Simulation summary

orthorhombic TiV2NbSi8 (space group Pmm2), -2% biaxial strain in the (001) plane
functional: DFT-PBEsol
density of states within about 0.4 eV of the Fermi level: 0.493 states/eV per atom

monoclinic NbWCN (space group Cm)
functional: r2SCAN+SOC
density of states within about 0.4 eV of the Fermi level: 0.117 states/eV per atom

TiMoN2 (space group P-6), -0.5% uniaxial strain along [1-100]
functional: rev-vdW-DF2
density of states within about 0.4 eV of the Fermi level: 0.182 states/eV per atom

hexagonal Ba3CrN3 (space group P6_3/m), at 5 GPa
functional: DFT (r2SCAN)
density of states within about 0.4 eV of the Fermi level: 0.204 states/eV per atom

monoclinic MoReS2Te2 (space group Pm), at 2 GPa
functional: PBE+D3(BJ)
remark: doubtful: the average over energy may be far from the value at the Fermi level itself, and can even change the other way
density of states within about 0.4 eV of the Fermi level: 0.226 states/eV per atom

orthorhombic Ba10InAl10Bi (space group Pmm2), +0.8% biaxial strain in the (001) plane
functional: r2SCAN+SOC
density of states within about 0.4 eV of the Fermi level: 0.454 states/eV per atom

monoclinic Ta2W2S5Se3 (space group Cm), +4.5% biaxial strain in the (100) plane, other dimensions held
functional: optB88-vdW
density of states within about 0.4 eV of the Fermi level: 0.395 states/eV per atom
energy relative to the unstrained cell: 58.37 meV/atom
mean in-plane stress, positive in tension: 9.399 GPa

HfTi2Ta3N6 (space group Pmm2), +1.5% uniaxial strain along [001]
functional: DFT-PBE
density of states within about 0.4 eV of the Fermi level: 0.423 states/eV per atom
energy relative to the unstrained cell: 2.520 meV/atom
uniaxial stress, positive in tension: 4.692 GPa

orthorhombic Zr5CrN6 (space group Pmmm)
functional: DFT-PBEsol
density of states within about 0.4 eV of the Fermi level: 0.334 states/eV per atom
spin polarisation near the Fermi level: 5.01 %
largest spin moment on one atom: 2.267 μB

orthorhombic WMo2ReS8 (space group Imm2)
functional: PBE+D3(BJ)
density of states within about 0.4 eV of the Fermi level: 0.236 states/eV per atom

orthorhombic ordered Zr0.25Hf0.75Si2 (space group C222)
functional: DFT-PBEsol
density of states within about 0.4 eV of the Fermi level: 0.316 states/eV per atom

Ta3NbS7Se (space group P3m1), +3% biaxial strain in the (0001) plane, other dimensions held
functional: PBE+D3(BJ)
remark: doubtful
density of states within about 0.4 eV of the Fermi level: 0.679 states/eV per atom